scandium monoxide (ScO) in No. 194, point defect F_O, 1 out of 18 / DFT (PBEsol) / substitution energy: 2.14 eV
Hg3ZnS4, thin film exposing the (010) face, thickness t ≈ 8 Å (ordered-cell indices), Se substitution at the outermost S sites / hybrid DFT (HSE06) / electron affinity: 4.19 eV
Hf6TiN7 in No. 148, point defect H_i^{0}, supercell size: 28 atoms / r²SCAN+SOC / density of states within about 0.4 eV of the Fermi level: 0.311 states/eV per atom
IrAsTe in No. 198 / vdW-DF2 / formation energy: -0.18 eV/atom
InAu2Sb(100) surface in No. 59, 6.6 Å thick film / r²SCAN+rVV10 / density of states within about 0.2 eV of the Fermi level: 0.304 states/eV per atom
AcBr2I(010) surface in No. 63, 12.2 Å thick film / hybrid DFT (HSE06) / mean distance to the nearest neighbour: 3.240 Å / distance between the film's outermost nuclei: 11.35 Å / shortest distance between two atoms: 3.209 Å
La2Ag4InGa3 in No. 115, point defect Sn_In, 1 out of 4 / DFT (r2SCAN) / lattice constant a: 4.446 Å / lattice constant c: 11.10 Å / mean distance from the doped site to its 4 nearest neighbours: 2.737 Å / change in volume per atom: -0.029 %
PdNiCu in No. 107, point defect V_Cu^{0}, supercell size: 27 atoms / HSE12s (remark: doubtful) / net spin moment of the cell: 9.237 μB